Computed values

1. CH3CH(C)NC(CH3)NCH(CH)CH3 adsorbed on Co(0001): rev-vdW-DF2 shortest bond from adsorbate C to surface Co 1.81 Å, shortest bond from adsorbate N to surface Co 1.95 Å, longest C-C bond length within the adsorbate 1.54 Å, longest C-N bond length within the adsorbate 1.48 Å, C-H bond length within the adsorbate 1.15 Å
2. CH<sub>3</sub>N(C)CH<sub>2</sub>CH<sub>2</sub>N(CH<sub>2</sub>)CH<sub>3</sub> adsorbed on CoAl(110) exposing both Al and Co atoms: rev-vdW-DF2 shortest bond from adsorbate C to surface Co 1.85 Å, shortest bond from adsorbate C to surface Al 2.42 Å, shortest bond from adsorbate N to surface Al 2.10 Å, shortest bond from adsorbate H to surface Co 1.72 Å, longest C-N bond length within the adsorbate 1.52 Å, C-C bond length within the adsorbate 1.54 Å